DFT results

Within HSE06-D3(BJ)//r2SCAN+rVV10 with a ωB97M-V cluster correction, the etch step (*O)2SiF2 + HF(g) + NH3(g) → (*O)SiF3 + *OH + NH3(g) (HF breaking the Si-O back bond, with NH3 as the proton's relay; once the site has reacted with 2 HF) on bare α-quartz SiO2(0001) closed by siloxane bridges (1.44 nm² cell) (remark: r2SCAN+rVV10 missed its lab check on barriers; a barrierless path may exist; a better way to the gas may need less; a higher saddle may lie on the way; the saddle covers only a later part of the step) is found to have an effective barrier (largest energy rise from an earlier to a later state along the pathway, including desorption) of 0.99 eV.

Within ωB97M-V//r2SCAN+rVV10, the reaction O-H* + Mn(iPr-amd)2 → O-Mn(iPr-amd)* + HiPr-amd (first ligand exchange; iPr-amd = N,N'-diisopropylacetamidinato) on hydroxylated HfO2 (monoclinic) (-111), 2.3 terminal + 2.3 bridging OH/nm^2 (1.31 nm² cell) (remark: r2SCAN+rVV10 missed its lab check on barriers; a barrierless path may exist) is found to have an overall reaction barrier, maximum energy rise from any state to a subsequent state, including product desorption of 1.25 eV.

Within r2SCAN+rVV10 on rescaled rev-vdW-DF2 geometries, inward diffusion of C at the Mo(100) surface (1.3 C atoms/nm², from its most stable site on the surface to that up to 2.15 Å deep) (remark: the same calculation in rev-vdW-DF2 missed its lab check) is found to have an overall ΔE‡ (no ZPE correction) of 4.11 eV.